Simulation summary

(201) boundary between rutile TiO2 grains tilted symmetrically about [010] by r2SCAN (remark: may depend on the cell's size) -> minimum O-O distance 2.45 Å, minimum interatomic distance between O and Ti 1.74 Å, minimum Ti-Ti distance 2.79 Å
Ti3O [P-31c, no. 163] by rev-vdW-DF2 -> minimum O-O distance 2.959 Å, closest O-Ti contact 2.105 Å, minimum Ti-Ti distance 2.795 Å
TaO2 [I4_1/a, no. 88] by rev-vdW-DF2 -> minimum O-O distance 2.698 Å, closest O-Ta contact 1.958 Å, minimum Ta-Ta distance 2.709 Å